Calculated properties

[DFT-PBEsol] Ru5Ni (P-6m2), +3.6% uniaxial strain along [1-100]: density of states within about 0.2 eV of the Fermi energy = 0.967 states/eV per atom, strain energy = 22.63 meV per atom, uniaxial stress (+ tensile, − compressive) = 15.27 GPa
[DFT-HSE06] ErPt5 (P6/mmm) (remark: doubtful): density of states within about 0.2 eV of the Fermi energy = 0.525 states/eV per atom
[MS-B86bl] ScTi3Sb2P2 (P3m1): density of states within about 0.2 eV of the Fermi energy = 0.557 states/eV per atom
[r2SCAN+D3(BJ)] 1T-TiSe2 (P-3m1), +2.4% uniaxial strain along [1-100], other dimensions held: density of states within about 0.2 eV of the Fermi energy = 0.215 states/eV per atom, average Fermi velocity = 2.887 10⁵ m/s, strain energy = 4.688 meV per atom, uniaxial stress (+ tensile, − compressive) = 2.755 GPa
[vdW-DF-cx] Hf2InAlC (P4/mmm): density of states within about 0.2 eV of the Fermi energy = 0.584 states/eV per atom
[OFR2] Hf2Si (I4/mcm): density of states within about 0.2 eV of the Fermi energy = 0.399 states/eV per atom
[DFT-PBEsol] Sc2Rh4Cu2B (I4/mmm): density of states within about 0.2 eV of the Fermi energy = 0.288 states/eV per atom, isotropic shear modulus μ (Hill approximation) = 72.39 GPa, E_VRH = 192.8 GPa, elastic stiffness coefficient c11 = 338.4 GPa, elastic stiffness coefficient c12 = 100.6 GPa, elastic stiffness coefficient c13 = 145.6 GPa
[AM05] Ca4Zn (I4/mmm): density of states within about 0.2 eV of the Fermi energy = 0.939 states/eV per atom
[DFT (LDA)] NbWC (P3m1): density of states within about 0.2 eV of the Fermi energy = 0.353 states/eV per atom, average Fermi velocity = 6.406 10⁵ m/s
[DFT-r2SCAN] VNi2Al (Fm-3m): density of states within about 0.2 eV of the Fermi energy = 0.830 states/eV per atom, average Fermi velocity = 2.567 10⁵ m/s, Drude plasma energy ħω_p averaged over directions = 3.546 eV, directionally averaged resistivity–mean free path product = 11.24 10⁻¹⁶ Ω m²
[DFT-HSE06] TiRuW2N4 (Pmm2), on the lattice of TiNbW2N4: density of states within about 0.2 eV of the Fermi energy = 0.371 states/eV per atom
[DFT-HSE06] BaIr2O6 (P-31m): density of states within about 0.2 eV of the Fermi energy = 0.085 states/eV per atom
[DFT-HSE06] SrPb2Bi (P4/mmm), +1.6% biaxial strain in the (110) plane, other dimensions held (remark: doubtful): density of states within about 0.2 eV of the Fermi energy = 0.513 states/eV per atom
[rVV10] LaZnSi (I41md): density of states within about 0.2 eV of the Fermi energy = 0.726 states/eV per atom
[DFT-HSE06] ScIrGa2 (Cmcm), at 1.5 GPa: density of states within about 0.2 eV of the Fermi energy = 0.457 states/eV per atom
[DFT-PBEsol] TaAl (P2_13): density of states within about 0.2 eV of the Fermi energy = 0.815 states/eV per atom
[LDA (VWN)] Ti4Ga2CN (P-3m1) (remark: doubtful: the average over energy may be far from the value at the Fermi level itself, and can even change the other way): density of states within about 0.2 eV of the Fermi energy = 0.425 states/eV per atom
[MS2] PtAg5 (P-62m): density of states within about 0.2 eV of the Fermi energy = 0.299 states/eV per atom
[DFT-HSE06] RuRh2Pt (I-4m2): density of states within about 0.2 eV of the Fermi energy = 0.883 states/eV per atom, average Fermi velocity = 5.837 10⁵ m/s, isotropic shear modulus μ (Hill approximation) = 180.6 GPa, E_VRH = 453.3 GPa, elastic stiffness coefficient c11 = 497.3 GPa, elastic stiffness coefficient c12 = 214.8 GPa
[rev-vdW-DF2] YSc2Ni3 (P4/mmm): density of states within about 0.2 eV of the Fermi energy = 0.684 states/eV per atom
[DFT-r2SCAN] BaMgCu2 (R-3m): density of states within about 0.2 eV of the Fermi energy = 0.557 states/eV per atom, average Fermi velocity = 5.459 10⁵ m/s
[mBEEF] Zn2PS4 (I-42m): density of states within about 0.2 eV of the Fermi energy = 0.483 states/eV per atom
[DFT-HSE06] Sn3C (Imm2): density of states within about 0.2 eV of the Fermi energy = 0.139 states/eV per atom
[rev-vdW-DF2] Sc2Pd2AgAu (Amm2): density of states within about 0.2 eV of the Fermi energy = 0.606 states/eV per atom